Simulation summary

r²SCAN with HSE06 band edges predicts that a N atom occupying an O lattice site in orthorhombic BiTaO$_{4}$ (Wyckoff position 8e (0.08, 0.1, 0.91), at the chemical potential limit most favorable to the defect) (remark: further charges may be stable) has a defect formation energy E^f for a mid-gap Fermi level of 2.67 eV.
r²SCAN gives a neutral Zn vacancy defect in monoclinic RhZn$_{13}$ [C2/m, monoclinic] (under Zn-rich conditions, 4i site with fractional coordinates 0.39, 0, 0.57) a formation energy before relaxation of 0.67 eV and a ΔM$_{tot}$ of 0.0 μ_B.
HSE gives the (100) surface of zinc-blende CdSe (terminated by half a plane of Cd over Se, from the bulk band edges) an ionization energy of 5.9 eV. Experiment gives CdSe (P63mc) an ionisation energy of 6.65 eV.
r²SCAN+rVV10 predicts that the (10-4) surface of ReO2F3 [P21/c] (ending in O0.5F0.5 (out of ReO2F2) over Re0.5O0.5F0.5 (out of ReO2F2), half a plane of F, half a plane of F, Re0.5O1.5F1.5 (out of ReO2F2), ReO1.5F1.5 (out of ReO2F2) and F, from the bulk band edges) has an ionization energy of 9.5 eV.
r²SCAN+rVV10 predicts that RbSb2Po4 [P-1] has a volume of 38 Å3/atom.
r²SCAN+rVV10 predicts that the (10-14) surface plane of rhombohedral SbSiTe3 [R-3, #148] (Te termination above Te, Sb and Si) has an outward displacement of the outermost Te atoms relative to the slab centre of -0.03 angstrom.
HSE predicts that a Ni atom occupying an In lattice site in tetragonal Ag$_{2}$InAlTe$_{4}$ [I$\bar{4}$, tetragonal] has an acceptor level (0/−) above E$_{v}$ of 0.12 eV, an acceptor level (0/−) below E$_{c}$ of 1.40 eV, a double acceptor level (−/2−) above E$_{v}$ of 1.47 eV and a double acceptor level (−/2−) below E$_{c}$ of 0.05 eV.
HSE predicts that the (010) surface of orthorhombic Ba$_{3}$SiS$_{5}$ [Pnma, orthorhombic] (terminated by Ba over S, from the bulk band edges) has an ionization energy of 3.8 eV.
HSE gives the (010) surface of orthorhombic RbCaBr$_{3}$ [Pnma, orthorhombic] (terminated by half a plane of RbBr over Br, from the bulk band edges) an ionization energy of 7.1 eV.
HSE gives the (001) facet of monoclinic double perovskite Sr2CoWO6 (terminated by 2 O over CoW, from the bulk band edges) a conduction band minimum below the vacuum level of 3.0 eV.
r²SCAN with HSE06 band edges gives a N atom occupying an O lattice site in tetragonal Ba$_{4}$Hf$_{3}$O$_{10}$ [I4/mmm, tetragonal] (4c site (0, 0.5, 0), most favorable growth conditions for this defect) a defect formation energy E^f for a mid-gap Fermi level of 1.23 eV.
HSE gives an Al interstitial in monoclinic Al$_{7}$BN$_{8}$ [Cm, monoclinic] a triple donor level (3+/2+) above E$_{v}$ of 2.15 eV, a triple donor level (3+/2+) below E$_{c}$ of 2.91 eV, a double donor level (2+/+) above E$_{v}$ of 3.37 eV, a double donor level (2+/+) below E$_{c}$ of 1.69 eV, a donor level (+/0) above E$_{v}$ of 4.21 eV and a donor level (+/0) below E$_{c}$ of 0.85 eV.
r²SCAN with HSE06 band edges gives an Y vacancy defect in orthorhombic YAgSe$_{2}$ [P2$_{1}$2$_{1}$2$_{1}$, orthorhombic] a number of unpaired spins in charge state +1 of 0.00, a number of unpaired spins in charge state -2 of 1 and a number of unpaired spins in charge state -3 of 0.00.
r²SCAN predicts that a statistically disordered mixed crystal of V$_{1.5}$Nb$_{0.5}$O$_{5}$ [C2/c, monoclinic] has a formation enthalpy of -2.5 eV per atom.
r²SCAN+rVV10 predicts that the (101) surface of tetragonal Ba$_{2}$O [P4/nmm, tetragonal] (terminated by Ba over O) has an outward displacement of the outermost Ba atoms relative to the slab centre of 0.08 angstrom.
r²SCAN gives the (10-17) surface of YScN2 [R-3m] (ending in half a plane of Y over N, from the bulk band edges) a conduction band minimum below the vacuum level of 2.3 eV.
r²SCAN predicts that the (10$\bar{1}$0) surface of trigonal CaIr$_{2}$P$_{2}$ [P3$_{2}$21, trigonal] (terminated by P over Ca) has a WF of 3.8 eV.
r²SCAN+rVV10 with HSE06 band edges predicts that a Mg atom occupying an In lattice site in monoclinic AgCdInS$_{3}$ [Cm, monoclinic] (under the most favorable growth conditions for the defect) (remark: further charges may be stable) has a defect formation energy E^f for a mid-gap Fermi level of 0.43 eV.
r²SCAN with HSE06 band edges gives Ca vacancy in CaS3O10 [P21/c] (remark: further charges may be stable) a number of unpaired spins in charge state -1 of 1 and a number of unpaired spins in charge state -2 of 0.00.
HSE gives PtTi3S8 [R-3m] a calculated bandgap in the monolayer limit of 0.95 eV.
r²SCAN gives the (101) surface of BaMg2OsH8 [P42/mmc] (ending in half a plane of H over H) a calculated band gap at the surface of 1.99 eV.
r²SCAN with HSE06 band edges predicts that Mg on Sc's site in cubic Sc2O3 [Ia-3] (site 24d at 0.29 0 0.25, in the growth that favours it most) has a defect formation energy E^f for a mid-gap Fermi level of -0.03 eV.
r²SCAN with HSE06 band edges predicts that a La atom occupying a Sr lattice site in monoclinic Sr$_{2}$InTaO$_{6}$ [P2$_{1}$/c, monoclinic] (under the most favorable growth conditions for the defect) has an energy of formation for net charge +1 with the electron chemical potential at the VBM of -3.44 eV, an energy of formation for net charge 0 with the electron chemical potential at the VBM of 1.53 eV and an energy of formation for net charge -1 with the electron chemical potential at the VBM of 7.08 eV.
r²SCAN gives the (001) surface of monoclinic RhIr$_{5}$B$_{4}$ [C2/m, monoclinic] (terminated by half a plane of Ir over Ir and B) an E$_{surf}$ of 2.7 J/m^2.